| compound | space group | case | theory | result |
|---|---|---|---|---|
| YKS2 | R-3m, No. 166 | holes in the valence band | r²SCAN + SOC | Seebeck coefficient at 300 K (doping 1e+18 per cm³) 523 μV/K; Seebeck coefficient at 300 K (doping 1e+19 per cm³) 330 μV/K; Seebeck coefficient at 300 K (doping 1e+20 per cm³) 170 μV/K; Seebeck coefficient at 300 K (doping 1e+21 per cm³) 51 μV/K |
| VRbP2S7 | C2, No. 5 | at 600 K | r²SCAN+rVV10 | median speed (heat carriers along the best direction) 1.3 km/s; median lifetime (heat carriers along the best direction) 0.65 ps |